Within DD-RSH-CAM, Pm_Pd in BaPdS2 (#63) (remark: further charges may be stable; 4f levels left out) is found to have a donor level (+1/0) above E_v of 1.76 eV and a donor level (+1/0) below E_c of 0.19 eV.

Within r²SCAN with HSE06 band edges, Nb_Zr in Lu4Zr3O12 (#1) (site 1a at 0.39 0.69 0.86) is found to have a triple acceptor level (-2/-3) above E_v of 5.36 eV and a triple acceptor level (-2/-3) below E_c of 0.60 eV.

Within r²SCAN with HSE06 band edges, N_O in benitoite-type BaSi4O9 (site 6k at 0.4 0.26 0.25) is found to have a donor level (+1/0) above E_v of 0.40 eV.

Within PBE0, a nearest-neighbor Ca_La–N_O pair in rhombohedral LaAlO3 is found to have a transition level (+4/+3) above E_v of 0.97 eV, a triple donor level (+3/+2) above E_v of 1.78 eV and a double acceptor level (-1/-2) above E_v of 2.58 eV.